Computed values

orthorhombic indium tantalate in P21212 by SCAN+rVV10 (remark: doubtful: it includes the strain energy of another functional's geometry) -> energy relative to the P2/c ordering 78.35 meV atom⁻¹
orthorhombic MgLi2SiS4 in Aem2 by PBEsol+D3 -> computed bandgap 0.00 eV
orthorhombic TiVB2 in Pmc21, at 10 GPa by PET-OMAD-S (machine-learned potential) -> V/N 9.2 Å³/atom
tetragonal NbCo3Ti2 in P4/mmm by DFT (PBEsol) -> density of states within about 0.2 eV of the Fermi energy 0.871 states/eV per atom
orthorhombic VWB4 in Pmmm, +1% [100] uniaxial strain by HSE06 hybrid DFT -> density of states within about 0.2 eV of the Fermi energy 0.307 states/eV per atom, strain energy E_s 1.591 meV atom⁻¹, uniaxial stress (tension positive) 6.048 GPa
triclinic Ge4Zn2O4Br3Cl in P1, at 2 GPa by r2SCAN+rVV10 -> d_max from Cl to its first coordination shell 2.442 angstrom, relative volume change -5.412 %
tetragonal LiCd2InSe4 in I-42m, (001) in-plane biaxial strain of -1.5% by HSE06 hybrid DFT -> computed minimum direct band gap 2.068 eV, harmonic mean of the directional hole effective masses 0.382 m₀, strain energy E_s 1.654 meV atom⁻¹, mean biaxial stress (tension positive) -0.629 GPa
Mg4IrPtAl2 in P-6m2, at 4 GPa by DFT (PBEsol) -> power reflection coefficient at 589 nm 52.51 %, 589 nm refractive index 3.177, 589 nm extinction coefficient 3.052, 193 nm refractive index 1.293, 193 nm extinction coefficient 1.812
tetragonal TiRuPtAl in I-4m2 by DFT (PBEsol) -> bulk modulus 224 GPa
orthorhombic Y3Rh2ZnAu2 in Ama2, +3% [100]/[001] shear strain by DFT (PBEsol) -> density of states within about 0.4 eV of the Fermi energy 0.604 states/eV per atom, strain energy E_s 2.580 meV atom⁻¹, τ 1.385 GPa
rhombohedral PtNi3O6 in R3 by r2SCAN+rVV10 (remark: not the ground state) -> enthalpy of formation -1.01 eV/atom
SrSn2Se3 in Immm, +2.4% uniaxial strain along [010] by HSE03 -> computed bandgap 0.87 eV
VNi5As in P4/mmm by r2SCAN meta-GGA -> lowest zone-centre optic mode frequency (negative when imaginary) 150.6 cm^-1
rhombohedral HoCsSe2 in R-3m by WC -> largest on-site spin moment 3.734 Bohr magnetons
rhombohedral ordered AlSb0.8As0.2 in R-3m by DFT-LDA -> V/N 21.8 Å³/atom
cubic Ba2ZnSeO6 in Fm-3m by PET-OMat-S (machine-learned potential) -> V/N 13.3 Å³/atom